{"formula": "amorphous InGaZnO₄ quenched at 3 K/ps", "case": "O atom (bonded to 2 In, 1 Ga and 1 Zn; 3.71 Å from the defect) at interstitial H (charge -1; as H on metal; nearest metals In at 1.9 Å, Zn at 1.9 Å, Zn at 2.5 Å, In at 3.2 Å and In at 3.3 Å)", "xc": "r²SCAN", "remark": "such values missed their lab check; a learned potential made the glass; usually not the lowest form at this charge; includes a lasting rearrangement of the glass", "C_Q(¹⁷O) [MHz]": 1.58, "asymmetry ηQ of the quadrupole coupling tensor": 0.89}